monoclinic HfO2 (P21/c), Ca on Hf's site next to W on Hf's site, charge -1, spin 1/2, about C1 symmetry, nucleus: O with 1 W at 1.94 Å and 2 Hf at 2.14 to 2.16 Å, 1.94 Å from the atom with the most spin
functional: r2SCAN on HSE06 geometries
quadrupole coupling eQVzz/h of ¹⁷O: -2.49 MHz
net spin on the atom (in its Voronoi cell): 0.031 electrons

α-Al2O3 (R-3c), Mg on Al's site next to Zn on Al's site, charge 0, spin 1, about C1 symmetry, nucleus: O with 3 Al at 1.86 to 1.95 Å and 1 Zn at 2.07 Å, 2.55 Å from the atom with the most spin
functional: DD-PBE0 on HSE06 geometries
remark: the sign means little, as η is near 1
quadrupole coupling eQVzz/h of ¹⁷O: -2.52 MHz